Simulation summary

The band of the bend of OH bonded to Si (mixed with the Si-O stretch of OH bonded to Si; motion of the slab's own bonds; the higher in wavenumber of 2 such; 4 modes per cell) at the reacting site before the step O-SiMe3* + BCl3 → O-BCl2* + SiMe3Cl (earlier: SiMe3(NMe2) binds at O-H and loses NMe2 as HNMe2) on hydroxylated α-cristobalite SiO2(101) (single silanols, 4.9 OH/nm²) (cell area 1.6 nm²) was studied in r2SCAN+rVV10 (remark: not checked against measurements), where its per-cell infrared absorption intensity for light polarized normal to the surface equals 22 km/mol.
A gadolinium dopant on a zirconium site (Gd_{Zr}) in monoclinic ZrO2 [P21/c, monoclinic] was studied in HSE06 (remark: not checked against measurements), where its maximum stable charge state equals 1 e and its lowest stable charge state q equals -1 e.
Within r2SCAN+rVV10, the reaction Al* + 3 F* + 3 Htfac(g) → Al vacancy + Al(tfac)3(g) + 3 HF(g) (tfac = trifluoroacetylacetonate) at a top Al atom (originally bonded to 5 F) on alpha-AlF3 (01-12), 5-fold coordinated site (1.92 nm² surface cell) (remark: this method missed its lab check on which materials etch) is found to have an overall reaction energy, normalised to the number of atoms removed of 4.34 eV.
Within harmonic transition-state theory on r2SCAN+rVV10//rev-vdW-DF2, the elementary step Zn(C2H5)2* → Zn(C2H5)* + C2H5* on Rh(111) at an Zn precoverage of 15.9 nm⁻² (surface cell area 1.01 nm²) (remark: the same calculation in rev-vdW-DF2 missed its lab check on clean surfaces' barriers; the slab's lower magnetic state isn't used; may be too fast, as any rise to the separated fragments isn't counted) is found to have a log10 of the rate constant of the forward reaction in s⁻¹ at 200 °C of 11.0, a log10 of the rate constant of the forward reaction in s⁻¹ at 300 °C of 11.2, a log10 of the rate constant of the forward reaction in s⁻¹ at 400 °C of 11.3 and a base-10 logarithm of the reactive sticking coefficient at 300 °C of 0.0.
Within HSE06 + one-dimensional multiphonon theory, Ir on Zn's site in wurtzite ZnO [P63mc] (net spin 1 μB at charge +2 and 2 μB at charge +1) (remark: such values missed their lab check badly, and real capture can be far faster) is found to have a direct nonradiative multiphonon electron capture cross section at T = 300 K, initial charge state +2 of 1.3e-13 cm², a direct nonradiative multiphonon electron capture cross section at T = 150 K, initial charge state +2 of 3.2e-13 cm², a direct nonradiative multiphonon electron capture cross section at T = 450 K, initial charge state +2 of 7.7e-14 cm², a direct multiphonon electron capture coefficient at 300 K for the defect in charge state +2 of 3.2e-06 cm³/s and a thermal activation energy of σn near 300 K, electron capture at q = +2 of -0.03 eV.
Within ωB97X-D3(BJ), the gas-phase ligand exchange RhCl(PF3)2 + SiH(CH3)3 → RhH(PF3)2 + SiCl(CH3)3 is found to have a ΔSTS (298 K, 1 bar, singlet, step 2 of 2, vs. separated reactants) of -190.9 J/(mol K) and a ΔZPE‡ relative to separated reactants (singlet path, step 2 of 2) of 2.0 kJ/mol.
Within CCSD(T)//ωB97X-D3(BJ), the gas-phase dissociation ZnCpMe → ZnCp + CH3 (remark: not checked against measurements) is found to have a bond dissociation energy D_0 of 3.11 eV.
the reaction 1/2 [RuCl2(CO)3]2(g) + Zn(C2H5)2(g) → Ru(s) + ZnCl2(g) + C2H4(g) + C2H6(g) + 3 CO(g) was studied in rev-vdW-DF2 (remark: this method missed its lab check, putting depositions too far uphill), where its reaction energy (electronic) equals 1.70 eV, its Gibbs free energy of reaction at 200 °C and 1 bar partial pressure of each gas equals -1.58 eV, its Gibbs free energy of reaction at 300 °C and 1 bar partial pressure of each gas equals -2.20 eV and its Gibbs free energy of reaction at 400 °C and 1 bar partial pressure of each gas equals -2.82 eV.
Within RPBE on r2SCAN+rVV10 geometries, a short-circuited Hf(0001)/ZrO2(001)/Hf(0001) capacitor with a polar Pca2_1 film (8-cation-layer monodomain film, sharp interfaces, hcp Hf electrodes strained to the film lattice, P referenced to cubic fluorite) (remark: the same calculation in r2SCAN+rVV10 missed its lab check; includes any change in the interface's bonding) is found to have a change in electron Schottky barrier height on polarization reversal (P away from minus toward the electrode) of 0.16 eV.
Within r2SCAN+rVV10, the band of the Si-N stretch of NH2 bonded to Si (2 modes per cell) at the reacting site after the step N-H* + Hf(NMe2)4 → N-Hf(NMe2)3* + HNMe2 on β-Si3N4(10-10) with 4.5 NH2 and 4.5 NH per nm² (1.3 nm² cell) (remark: not checked against measurements; the product may have lower forms) is found to have a per-cell infrared absorption intensity for light polarized normal to the surface of 35 km/mol.
the gas-phase protolysis Mo(OH)2F4 + H2O → Mo(OH)3F3 + HF was studied in transition-state theory with Eckart tunneling on r2SCAN-D4//ωB97X-D3(BJ) (remark: the same calculation in ωB97M-V missed its lab check on rates), where its base-10 logarithm of the limiting high-pressure rate constant k∞ in cm³ molecule⁻¹ s⁻¹ at 100 °C equals -19.7, its base-10 logarithm of the limiting high-pressure rate constant k∞ in cm³ molecule⁻¹ s⁻¹ at 200 °C equals -18.6, its base-10 logarithm of the limiting high-pressure rate constant k∞ in cm³ molecule⁻¹ s⁻¹ at 300 °C equals -17.8 and its base-10 logarithm of the limiting high-pressure rate constant k∞ in cm³ molecule⁻¹ s⁻¹ at 400 °C equals -17.3.
gaseous CoCp(thf) (name: (cyclopentadienyl)(tetrahydrofuran)cobalt) was studied in ωB97M-V//ωB97X-D3(BJ) (remark: the ion is at best metastable), where its cobalt 4s content of the orbital containing the added electron in the fragmented negative ion equals 76 %, its excess-electron orbital weight outside the occupied shells of the isolated atoms (dissociated anion) equals 19 % and its root-mean-square (RMS) radius of the attached electron's orbital in the fragmented anion equals 2.2 Å.
A mercury dopant on a germanium site (Hg_{Ge}) in rutile GeO2 (total magnetization (μB): 0 for q = +2, 1 for q = +1) was studied in DD-r2SCAN (remark: such barriers missed their lab check, and real ones can be far lower), where its height of the crossing point above the initial-state minimum in the configuration coordinate diagram, hole capture at q = +1 equals 0.05 eV and its hole capture barrier from Marcus theory (initial charge state +1) equals 0.05 eV.
the product complex of the gas-phase I/acac exchange between Pt(acac)2 and SiH2I2, giving Pt(acac)I + SiH2IOC(CH3)(CHC(CH3)(O)) (singlet; acac: acetylacetonate) was studied in ωB97M-V//ωB97X-D3(BJ) (remark: not checked against measurements), where its relative enthalpy at 298 K (vs. separated reactants) equals -155.3 kJ/mol.
Within r2SCAN, ZrN [Fm-3m] (under a constant hydrostatic pressure of 4 GPa, in tension along [111], other stresses relaxed, stress and strain counted from the hydrostatic state) (remark: not checked against measurements; in r2SCAN an instability sets in before the peak) is found to have an ideal tensile strength σ_ideal at the first Cauchy stress maximum of 99.8 GPa and a nominal tensile strain at the stress maximum of 42.5 %.
Within HSE06, a rhenium dopant on a silicon site (Re_{Si}) in zincblende SiGe [F-43m, cubic] (an ordered alloy, charge 0, spin 1/2, about D2d symmetry, nucleus: Si with 4 Ge at 2.40 to 2.41 Å, 3.93 Å from the atom with the most spin, mean of 8 alike) is found to have an atomic spin population (Voronoi partitioning) of 0.016 electrons, a s-orbital spin population in the atom's PAW sphere of 0.003 electrons and a p-orbital spin population in the atom's PAW sphere of 0.006 electrons.